Task: estimate the r2SCAN+U result for MgNb4VO12 (P1, No. 1).
Answer: upper-bound estimate of the polarization reversal barrier Eb 981 meV/atom, polar well depth ΔE per atom (upper bound) 151 meV/atom, upper bound on the ideal switching field 546 MV/cm and E_nonpolar − E_polar 151 meV/atom

Q: What does r2SCAN meta-GGA give for Bi4O4Se3 (Amm2, No. 38)?
A: The upper-bound estimate of the polarization reversal barrier Eb is 4.6 meV/atom, the polar well depth ΔE per atom (upper bound) is 4.6 meV/atom, the upper bound on the ideal switching field is 2.7 MV/cm and the E_nonpolar − E_polar is 4.6 meV/atom.

Q: What does r2SCAN+U give for NiS3O9 (Cc, No. 9)?
A: The upper-bound estimate of the polarization reversal barrier Eb is 66.8 meV/atom, the polar well depth ΔE per atom (upper bound) is 51.1 meV/atom, the upper bound on the ideal switching field is 256 MV/cm and the E_nonpolar − E_polar is 51.1 meV/atom.

Q: What does r2SCAN meta-GGA give for Dy3GaS6 (Cmc21, No. 36) (remark: 4f levels left out)?
A: The upper-bound estimate of the polarization reversal barrier Eb is 280 meV/atom, the polar well depth ΔE per atom (upper bound) is 280 meV/atom, the upper bound on the ideal switching field is 150 MV/cm and the E_nonpolar − E_polar is 280 meV/atom.

Task: estimate the r2SCAN meta-GGA result for Zn(IO3)2 (P21).
Answer: upper-bound estimate of the polarization reversal barrier Eb 382 meV/atom, polar well depth ΔE per atom (upper bound) 210 meV/atom, upper bound on the ideal switching field 117 MV/cm and E_nonpolar − E_polar 210 meV/atom

Task: estimate the r2SCAN meta-GGA result for MgTeO4 (Pnc2, No. 30).
Answer: upper-bound estimate of the polarization reversal barrier Eb 158 meV/atom, polar well depth ΔE per atom (upper bound) 158 meV/atom, upper bound on the ideal switching field 59.5 MV/cm and E_nonpolar − E_polar 158 meV/atom

Task: estimate the r2SCAN meta-GGA result for Li8GeO6 (P63cm).
Answer: upper-bound estimate of the polarization reversal barrier Eb 98.5 meV/atom, polar well depth ΔE per atom (upper bound) 98.5 meV/atom, upper bound on the ideal switching field 281 MV/cm and E_nonpolar − E_polar 98.5 meV/atom

Q: What does r2SCAN meta-GGA give for Sc3BS6 (Cmc21, No. 36)?
A: The upper-bound estimate of the polarization reversal barrier Eb is 251 meV/atom, the polar well depth ΔE per atom (upper bound) is 189 meV/atom, the upper bound on the ideal switching field is 529 MV/cm and the E_nonpolar − E_polar is 189 meV/atom.

Task: estimate the r2SCAN meta-GGA result for TeO2 (tellurium dioxide) (Ima2, No. 46).
Answer: upper-bound estimate of the polarization reversal barrier Eb 198 meV/atom, polar well depth ΔE per atom (upper bound) 79.9 meV/atom and E_nonpolar − E_polar 198 meV/atom

Q: What does r2SCAN meta-GGA give for PbZrO4 (I41md, No. 109)?
A: The upper-bound estimate of the polarization reversal barrier Eb is 333 meV/atom, the polar well depth ΔE per atom (upper bound) is 292 meV/atom, the upper bound on the ideal switching field is 88.7 MV/cm and the E_nonpolar − E_polar is 292 meV/atom.

Q: What does r2SCAN+U give for Mg2InMoO6 (P1, No. 1)?
A: The upper-bound estimate of the polarization reversal barrier Eb is 92.8 meV/atom.

Q: What does r2SCAN meta-GGA give for Ca3SiO5 (tricalcium silicate) (P63mc, No. 186)?
A: The upper-bound estimate of the polarization reversal barrier Eb is 244 meV/atom, the polar well depth ΔE per atom (upper bound) is 244 meV/atom, the upper bound on the ideal switching field is 75.9 MV/cm and the E_nonpolar − E_polar is 244 meV/atom.

Q: What does r2SCAN meta-GGA give for ordered Sn0.5Ge0.5O2 (I41md, No. 109)?
A: The upper-bound estimate of the polarization reversal barrier Eb is 288 meV/atom, the polar well depth ΔE per atom (upper bound) is 103 meV/atom, the upper bound on the ideal switching field is 109 MV/cm and the E_nonpolar − E_polar is 103 meV/atom.

Q: What does r2SCAN meta-GGA give for Ba8Bi4O17 (P1, No. 1)?
A: The upper-bound estimate of the polarization reversal barrier Eb is 36.7 meV/atom, the polar well depth ΔE per atom (upper bound) is 36.7 meV/atom, the upper bound on the ideal switching field is 23.7 MV/cm and the E_nonpolar − E_polar is 36.7 meV/atom.

Q: What does r2SCAN+U give for Mg2InWO6 (P1, No. 1)?
A: The upper-bound estimate of the polarization reversal barrier Eb is 92.3 meV/atom.

Q: What does r2SCAN meta-GGA give for BaZnSnF6 (P3, No. 143)?
A: The upper-bound estimate of the polarization reversal barrier Eb is 135 meV/atom, the polar well depth ΔE per atom (upper bound) is 85.8 meV/atom, the upper bound on the ideal switching field is 39.3 MV/cm and the E_nonpolar − E_polar is 135 meV/atom.